DFT results

copper in place of an ruthenium atom in amorphous Ru<sub>70</sub>Ta<sub>30</sub>, avg. over sites / RPBE on r2SCAN geometries (remark: the same calculation in r2SCAN missed its lab check; a learned potential made the glass; sites were chosen for an easy hop of the host's atom) / activation energy of the vacancy hop relative to Ru's own (barrier difference less binding): -0.26 eV
tantalum in place of an ruthenium atom in amorphous Ru<sub>50</sub>Ta<sub>50</sub>, avg. over sites / PBEsol on r2SCAN geometries (remark: the same calculation in r2SCAN missed its lab check; a learned potential made the glass; only 2 sites gave a value; sites were chosen for an easy hop of the host's atom) / activation energy of the vacancy hop relative to Ru's own (barrier difference less binding): -0.32 eV
titanium in place of an ruthenium atom in amorphous Ru<sub>80</sub>P<sub>20</sub>, avg. over sites / RPBE on r2SCAN geometries (remark: the same calculation in r2SCAN missed its lab check; a learned potential made the glass; sites were chosen for an easy hop of the host's atom) / activation energy of the vacancy hop relative to Ru's own (barrier difference less binding): -0.76 eV
iridium in place of an ruthenium atom in amorphous Ru<sub>50</sub>Ta<sub>50</sub>, avg. over sites / PBEsol on r2SCAN geometries (remark: the same calculation in r2SCAN missed its lab check; a learned potential made the glass; only 2 sites gave a value; sites were chosen for an easy hop of the host's atom) / activation energy of the vacancy hop relative to Ru's own (barrier difference less binding): 0.16 eV
copper in place of an ruthenium atom in amorphous Ru<sub>50</sub>Zr<sub>50</sub>, avg. over sites / PBEsol on r2SCAN geometries (remark: the same calculation in r2SCAN missed its lab check; a learned potential made the glass; sites were chosen for an easy hop of the host's atom) / activation energy of the vacancy hop relative to Ru's own (barrier difference less binding): 0.07 eV
silver in place of an ruthenium atom in amorphous Ru<sub>80</sub>P<sub>20</sub>, avg. over sites / RPBE on r2SCAN geometries (remark: the same calculation in r2SCAN missed its lab check; a learned potential made the glass; sites were chosen for an easy hop of the host's atom) / activation energy of the vacancy hop relative to Ru's own (barrier difference less binding): -0.78 eV
palladium in place of an ruthenium atom in amorphous Ru<sub>50</sub>Ta<sub>50</sub>, avg. over sites / PBEsol on r2SCAN geometries (remark: the same calculation in r2SCAN missed its lab check; a learned potential made the glass; only 2 sites gave a value; sites were chosen for an easy hop of the host's atom) / activation energy of the vacancy hop relative to Ru's own (barrier difference less binding): -0.22 eV
Al on Ru's site in amorphous Ru70Ta30, mean over sites / r2SCAN (remark: this method missed its lab check; a learned potential made the glass; sites were chosen for an easy hop of the host's atom) / activation energy of the vacancy hop relative to Ru's own (barrier difference less binding): -0.37 eV
titanium in place of an ruthenium atom in amorphous Ru<sub>70</sub>Ta<sub>30</sub>, avg. over sites / r2SCAN (remark: this method missed its lab check; a learned potential made the glass; only 2 sites gave a value; sites were chosen for an easy hop of the host's atom) / activation energy of the vacancy hop relative to Ru's own (barrier difference less binding): -0.70 eV